Calculated properties

With r2SCAN+rVV10, we obtain for Y3In5S12 in P21/m a formation energy per atom of -1.39 eV/atom.

Calculations on YCoGe in Pnma with r2SCAN+rVV10 yield a formation energy per atom of -0.65 eV/atom.

Calculations on InAsO3 in R3m with r²SCAN yield a formation energy per atom of -1.52 eV/atom.

Calculations on Ce2Mg2Zn15 in R-3m with r²SCAN yield a formation energy per atom of -0.27 eV/atom.

With r²SCAN, we obtain for Al2SiTe in P-3m1 a formation energy per atom of -0.18 eV/atom.

With r²SCAN, we obtain for YbMnO3 in Pnma a formation energy per atom of -2.84 eV/atom.

With r2SCAN+rVV10, we obtain for Sc2CuSb4 in P-4m2 a formation energy per atom of -0.59 eV/atom.

Calculations on Ba15CaTi24O64 in Cm with r²SCAN yield a formation energy per atom of -3.34 eV/atom.

With r²SCAN, we obtain for Be2Si2As3P in C2 a formation energy per atom of -0.33 eV/atom.

With r²SCAN, we obtain for Ag2CdSiS4 in Pc a formation energy per atom of -0.58 eV/atom.

Calculations on Bi8CuAl7(BO3)16 in P1 with r²SCAN yield a formation energy per atom of -2.36 eV/atom.

With r2SCAN+U+rVV10, we obtain for Mg4NiO4(OH)2 in R-3m a formation energy per atom of -2.33 eV/atom.

With HSE06, we obtain for K2LiNbO4 in P21/c a formation energy per atom of -2.32 eV/atom.

Calculations on Al2S3 in Cc with r²SCAN yield a formation energy per atom of -1.25 eV/atom. In the lab, Al2S3 (P61) shows a formation enthalpy of -172.9 kcal/mol (298 K, combustion microbomb calorimetry).

With r²SCAN, we obtain for Zr7Ta9C16 in P-1 a formation energy per atom of -0.87 eV/atom.

With r²SCAN, we obtain for Zr3N2 in R-3m a formation energy per atom of -1.60 eV/atom.

With r2SCAN0, we obtain for Ag8Bi7VF32 in I4/mmm a formation energy per atom of -2.23 eV/atom.

With r²SCAN, we obtain for Mg6CdHf(BO3)6 in R-3 a formation energy per atom of -2.74 eV/atom.

Calculations on La3AsS6 in Cmc21 with r²SCAN yield a formation energy per atom of -1.91 eV/atom.

With r²SCAN, we obtain for Na3Co2SbO6 in C2/m a formation energy per atom of -1.62 eV/atom.

With r²SCAN, we obtain for PbBiNi2O6 in R3 a formation energy per atom of -1.08 eV/atom.

With r²SCAN, we obtain for BaSrTa2O7 in Immm a formation energy per atom of -3.33 eV/atom.

Calculations on Pt7Sn8ReS8 in P1 with r2SCANh yield a formation energy per atom of -0.58 eV/atom.

Calculations on Si24PoSe47 in P1 with rev-vdW-DF2 yield a formation energy per atom of -0.36 eV/atom.